{"compound": "triclinic Mg₄Si₃GeN₈", "space_group": "P1", "method": "PBE+D3", "electron effective mass [mₑ]": 0.33}
{"compound": "monoclinic CdAl₃Mg₃", "space_group": "Cm", "method": "LDA", "V/N [Å³/atom]": 19}